Calculated properties

[r2SCAN on r2SCAN+rVV10 geometries] OH-terminated amorphous SiO₂ (4.1 OH nm⁻²), intact adsorbed Zr(NMe2)4, surface coverage 0.69 nm⁻² (remark: one small patch, and a learned potential made the glass; the surface is metastable, as it has a lower form; at best metastable, as a reacted form is lower): ΔVL on adsorption with respect to the adsorbate-free substrate = -0.53 eV